Simulation summary

compound  space group  system  functional  remark  E_f [eV]
SnSi4C3Ge2  P3m1  neutral Ge-on-C antisite (site 2 of 3), 30-atom cell, from the pure elements  DFT (PBEsol)  -  -0.36
KPd2O3  R-3m  V(K)[0], 24-atom cell, from the pure elements  DFT-LDA  doubtful: it includes the strain energy of another functional's geometry  3.05
PtPd5Si3  Cm  V(Pd)[0] (site 3 of 3), 27-atom cell, from the pure elements  DFT (PBEsol)  -  1.46
InGaMgO4  R3m  neutral O vacancy (next to 3 In and 1 Mg), 28-atom cell, from the pure elements  DFT (PBEsol)  -  4.58
BaPtP  P213  neutral P vacancy, 24-atom cell, from the pure elements  DFT (PBEsol)  -  3.00
wurtzite BN  -  H(i)[0], under +2.4% of biaxial strain in the (0001) plane, 48-atom cell, B-rich  DFT (PBE)  -  4.37
Ga4Te2SeS  P3m1  neutral Ga-on-Te antisite (site 1 of 2), 32-atom cell, from the pure elements  PET-MAD-S 1.6+D3(BJ) (machine-learned potential)  -  2.82
Y3InN4  Cmmm  neutral O interstitial, 32-atom cell, from the pure elements  MACE-MPA-0 (machine-learned potential)  -  0.03
BaPbO3  Imma  neutral Pb vacancy, 30-atom cell, from the pure elements  DFT (PBEsol)  -  8.14
ZrNbC2  R-3m  V(Nb)[0], 28-atom cell, from the pure elements  RPBE  doubtful: it includes the strain energy of another functional's geometry  6.28
Ga2Al3P5  Cm  V(P)[0] (site 4 of 5), 30-atom cell, from the pure elements  DFT-LDA  doubtful: it includes the strain energy of another functional's geometry  4.19
W2SSe3  P-1  Se(S)[0], 24-atom cell, from the pure elements  r2SCAN meta-GGA  doubtful: it includes the strain energy of another functional's geometry  0.50